Calculated properties

A (110) film of LaZrPd2 (about 7 Å thick (on the ordered crystal's own axes)) was studied in BLYP, where its E_vac − EF equals 2.09 eV. Within BEEF-vdW, the neutral F vacancy (V_F) (site 3 of 6) in a sheet of ZnBi₂F₁₂ (30-site supercell) (remark: doubtful) is found to have an E_vac − EF of 8.63 eV. The (010) surface of TiTaMo₄ in Cmmm (9.5 Å thick) was studied in r²SCAN+SOC, where its E_vac − EF equals 3.88 eV. Within DFT-HSE06, the (110) surface of FeCo₃Ge in Cmcm (7.6 Å thick) (remark: doubtful) is found to have an E_vac − EF of 4.38 eV. The (100) surface of ordered Hf₀.₈Ti₀.₂N in I4/m (10.6 Å thick) was studied in DFT-PBEsol, where its E_vac − EF equals 2.48 eV. The (110) surface of K₂CuO₂ in I4/mmm (10.9 Å thick) was studied in DFT (LDA) (remark: doubtful), where its E_vac − EF equals 4.25 eV. Within DFT-HSE06, the (11-20) surface of Ti4SbN2S in P-6m2 (6.4 Å film) is found to have an E_vac − EF of 3.80 eV. The (110) surface of OsRuP₄ in P2/m (10.1 Å thick) was studied in DFT-r2SCAN, where its E_vac − EF equals 5.03 eV. Within DFT (LDA), a slab cut parallel to the (110) plane of Sc₂PtPd (≈9 Å thick, Pd → Ru substitution at the outermost Pd sites) is found to have an E_vac − EF of 4.16 eV. The (11-20) surface of Ag2AuIn in P3m1 (4.5 Å film) was studied in DFT-r2SCAN, where its E_vac − EF equals 4.45 eV. Within HSE12s, the (100) surface of Mg₃Rh₂Zn₄ in C2/m (16.6 Å thick) is found to have an E_vac − EF of 3.76 eV. Within PBEsol+SOC, the (001) surface of CdO in Fm-3m (21.2 Å film) (remark: doubtful) is found to have an E_vac − EF of 5.00 eV. The (110) surface of TaNi₂Ga in Fm3̄m (10.4 Å thick) was studied in DFT (LDA), where its E_vac − EF equals 4.75 eV. Within DFT-PBEsol, the (010) surface of Sc₆ZnAl₅ in Cmmm (21.2 Å thick) is found to have an E_vac − EF of 3.87 eV. The (010) surface of Sr₂CaIr in Pnma (9.7 Å thick) was studied in vdW-DF3-opt1 (remark: doubtful: the k-mesh, or the interpolation on it, may be too coarse), where its E_vac − EF equals 2.74 eV. A slab cut parallel to the (010) plane of CrRh₂ (thickness ≈ 14 Å, indexed as {10-10} in the underlying hexagonal cell, Ni substituted for the outermost Rh) was studied in DFT-PBEsol, where its E_vac − EF equals 5.15 eV. Within BEEF-vdW, a slab cut parallel to the (110) plane of PdCuZnAl (film thickness ~11 Å) is found to have an E_vac − EF of 4.91 eV. The (110) surface of FeNi₅ in P4/mmm (5.2 Å thick) was studied in r²SCAN+rVV10, where its E_vac − EF equals 4.95 eV. The (010) surface of Ni₇Al₃ in C2/m (7.3 Å thick) was studied in DFT-HSE06, where its E_vac − EF equals 4.58 eV. Within DFT (LDA), the (101̄0) surface of MgSc₂N in P6₃/mmc (11.1 Å thick) is found to have an E_vac − EF of 3.11 eV. Within vdW-DF3-opt2, the (111) surface of Ti₃In in Pm3̄m (7.1 Å thick) is found to have an E_vac − EF of 4.45 eV. The (100) surface of TiPt₅ in Cmmm (7.7 Å thick) was studied in DFT-r2SCAN, where its E_vac − EF equals 5.15 eV. Within r²SCAN+rVV10+SOC, a 2D sheet of ScSe₅ in Cmcm (N = 2 layers) (remark: doubtful) is found to have an E_vac − EF of 5.73 eV. Within DFT-r2SCAN, the (110) surface of Pd2In in C2/m (7.4 Å film) is found to have an E_vac − EF of 4.35 eV.